Computed values

the study of a defect (r2SCAN+rVV10, along one configuration coordinate) run on Ag₂ZnGeTe₄ in I4̄, Sb_Te center finished: room-temperature width of the acceptor's emission band = 0.15 eV
the study of a defect (r2SCAN, along one configuration coordinate) run on Cu2HgIn2S5 in Cm, Au on Hg's site finished: room-temperature width of the acceptor's emission band = 0.16 eV
the study of a defect (r2SCAN+rVV10, along one configuration coordinate) run on AgHg2InS4 in Cm, P on S's site finished: room-temperature width of the acceptor's emission band = 0.21 eV
the study of a defect (r2SCAN+rVV10, along one configuration coordinate) run on MgIn₂SnAs₄ in I4̄2m, Ge_As center finished: room-temperature width of the acceptor's emission band = 0.15 eV
the study of a defect (r2SCAN, along one configuration coordinate) run on ordered GeSe₀.₇₅S₀.₂₅ in Pmn2₁, Ga_Ge center finished: room-temperature width of the acceptor's emission band = 0.15 eV